Simulation summary

SrCaPtAl in #160 / HSE06 hybrid DFT (remark: doubtful: it includes the strain energy of another functional's geometry) / E$_{form}$: -0.71 eV/atom
TaNbSi3C5 in P3m1, at 6 GPa / mBEEF (remark: doubtful: the average over energy may be far from the value at the Fermi level itself, and can even change the other way) / near-Fermi-level density of states (DOS, window half-width ≈ 0.2 eV): 0.321 states/eV per atom
BaTiMnAs$_2$O in #47 / DFT (PBEsol) / average volume per atom: 18.6 Å^3/atom
Ta$_3$NbCo$_4$Ge$_4$ in #215 / HSE06 hybrid DFT (remark: without LO-TO splitting) / highest-frequency Γ mode without LO–TO splitting: 325 1/cm
layered hexagonal MgMoN$_2$, +2% uniaxial strain along [0001], other dimensions held / HSE06 hybrid DFT / calculated minimum vertical band gap: 2.516 eV / strain-induced change in total energy: 6.568 meV/atom / uniaxial tensile stress (negative in compression): 10.94 GPa
Cs$_4$SnPbSb$_4$ in #23 / r2SCAN meta-GGA (remark: doubtful) / electron effective mass: 2.23 m_e
MnAlIn in #74 / HSE06 hybrid DFT (remark: not the ground state) / near-Fermi-level density of states (DOS, window half-width ≈ 0.4 eV): 0.386 states/eV per atom / spin polarisation in the vicinity of the Fermi level: -11.69 % / shear modulus (VRH average): 34.94 GPa / Hill-averaged Young's modulus: 85.42 GPa / highest Γ-point phonon frequency of the simulation cell: 283.5 1/cm / largest atomic spin magnetic moment: 3.954 Bohr magnetons
Ca$_3$As$_2$P in #189, -1.5% uniaxial strain along [0001] / HSE06 hybrid DFT / average volume per atom: 25.4 Å^3/atom